Computed values

monoclinic HfO2, point defect Cr_Hf, net spin 1 μB at charge +1 and 2 μB at charge 0 by HSE06 (remark: such values missed their lab check) => full width at half maximum of the emission band at 0 K for electron capture at charge +1 0.55 eV